Calculations on neutral v_Se (site 1 of 2) in ordered ScTe0.25Se0.75 (Pmmm) (32-atom cell) with r²SCAN+rVV10 yield an electronic density of states near the Fermi level (within about 0.4 eV) of 0.656 states/eV per atom.

Calculations on the (11-20) surface of Y2Ga2Se (R-3m) (8.2 Å film) with rSCAN yield an electron work function of 3.79 eV.

Calculations on a (11-20) slab of lithium manganese iridium oxide (LiMnIrO6) (P312) (10.0 Å film) with r2SCAN meta-GGA yield a magnetization M of 0.44 μB/atom.

With TASK, we obtain for a (001) slab of titanium orthosilicate (TiSiO4) (P-421m) (11.4 Å film) a calculated Eg of 2.61 eV.